First-principles data

Crystal & Space group & Theory & Result \\
\hline
CsCaNdBr6 & P-31c & r2SCAN+rVV10 & minimum calcium–bromine bond distance d_min 2.89 Å; minimum neodymium–bromine bond distance d_min 2.90 Å; minimum cesium–bromine bond distance d_min 3.56 Å \\
AgAlS2 & R3m & r²SCAN & minimum aluminum–sulfur bond distance d_min 2.38 Å; minimum silver–sulfur bond distance d_min 2.41 Å \\
Pu2URb3S6 & C2/m, No. 12 & r2SCAN+rVV10 & minimum uranium–sulfur bond distance d_min 2.80 Å; minimum plutonium–sulfur bond distance d_min 2.83 Å; minimum rubidium–sulfur bond distance d_min 3.32 Å \\
Pd6TiY & P4/mmm, No. 123 & r²SCAN & smallest palladium–palladium separation d_min 2.73 Å; minimum titanium–palladium bond distance d_min 2.73 Å; minimum yttrium–palladium bond distance d_min 2.83 Å \\
Li4TbDy3Te8 & R-3m & r2SCAN+rVV10 & minimum lithium–tellurium bond distance d_min 3.02 Å; minimum dysprosium–tellurium bond distance d_min 3.07 Å; minimum terbium–tellurium bond distance d_min 3.07 Å \\
Ti5Cu2Ga5 & C2/m & r²SCAN & minimum copper–gallium bond distance d_min 2.39 Å; smallest gallium–gallium separation d_min 2.61 Å; minimum titanium–gallium bond distance d_min 2.68 Å; minimum titanium–copper bond distance d_min 2.73 Å \\
Ti4AlC2Bi & P-6m2, No. 187 & r²SCAN & minimum titanium–carbon bond distance d_min 2.13 Å; minimum titanium–aluminum bond distance d_min 2.90 Å; minimum titanium–bismuth bond distance d_min 3.00 Å \\
FeNb6P2 & P-62m, No. 189 & r²SCAN & minimum niobium–iron bond distance d_min 2.45 Å; minimum niobium–phosphorus bond distance d_min 2.63 Å \\
Ba4As2Cl & R-3m & r2SCAN+rVV10 & minimum barium–arsenic bond distance d_min 3.23 Å; minimum barium–chlorine bond distance d_min 3.37 Å \\
NpCuF6 & I4/m, No. 87 & r²SCAN & minimum copper–fluorine bond distance d_min 1.92 Å; minimum neptunium–fluorine bond distance d_min 2.12 Å \\
RbK2IF8 & I-4m2 & r²SCAN & minimum iodine–fluorine bond distance d_min 2.13 Å; minimum potassium–fluorine bond distance d_min 2.73 Å; minimum rubidium–fluorine bond distance d_min 2.76 Å \\
Ba6Pt3Au & P21/m & r²SCAN & minimum barium–platinum bond distance d_min 3.09 Å; minimum barium–gold bond distance d_min 3.41 Å \\
CaTl3Rb3Br8 & R-3m, No. 166 & r2SCAN+rVV10 & minimum calcium–bromine bond distance d_min 2.91 Å; minimum thallium–bromine bond distance d_min 3.31 Å; minimum rubidium–bromine bond distance d_min 3.37 Å \\
Os2SrF11 & I4/mcm, No. 140 & r²SCAN & minimum osmium–fluorine bond distance d_min 1.85 Å; minimum strontium–fluorine bond distance d_min 2.53 Å \\
Sn3AgLa5 & P63/mcm, No. 193 & r²SCAN & minimum lanthanum–silver bond distance d_min 3.20 Å; minimum lanthanum–tin bond distance d_min 3.30 Å; smallest lanthanum–lanthanum separation d_min 3.46 Å \\
ZnLa2N2 & I4/mmm, No. 139 & r²SCAN & minimum zinc–nitrogen bond distance d_min 1.99 Å; minimum lanthanum–nitrogen bond distance d_min 2.43 Å \\
Ga2VNb3C2 & P3m1, No. 156 & r²SCAN & minimum vanadium–carbon bond distance d_min 2.05 Å; minimum niobium–carbon bond distance d_min 2.17 Å; minimum vanadium–gallium bond distance d_min 2.70 Å; minimum niobium–gallium bond distance d_min 2.82 Å \\
Ta2MnFe & Fm-3m & r²SCAN & minimum tantalum–iron bond distance d_min 2.64 Å; minimum tantalum–manganese bond distance d_min 2.64 Å \\
Zn5Pt5La2 & Pmmm, No. 47 & r²SCAN & minimum platinum–zinc bond distance d_min 2.60 Å; minimum lanthanum–platinum bond distance d_min 3.03 Å \\
Ca4ZrNb3N8 & R-3m & r²SCAN & minimum niobium–nitrogen bond distance d_min 2.18 Å; minimum zirconium–nitrogen bond distance d_min 2.23 Å; minimum calcium–nitrogen bond distance d_min 2.41 Å \\
RhHf2Ge & P21/m, No. 11 & r²SCAN & minimum rhodium–germanium bond distance d_min 2.63 Å; minimum hafnium–rhodium bond distance d_min 2.71 Å \\
Pd3Hf3Sb4 & I-43d, No. 220 & r²SCAN & minimum palladium–antimony bond distance d_min 2.65 Å; minimum hafnium–palladium bond distance d_min 2.87 Å \\
Ho2PrCs3S6 & C2/m, No. 12 & r2SCAN+rVV10 & minimum holmium–sulfur bond distance d_min 2.76 Å; minimum praseodymium–sulfur bond distance d_min 2.87 Å; minimum cesium–sulfur bond distance d_min 3.41 Å \\
PaLiF6 & R-3, No. 148 & r²SCAN & minimum lithium–fluorine bond distance d_min 2.01 Å; minimum protactinium–fluorine bond distance d_min 2.11 Å \\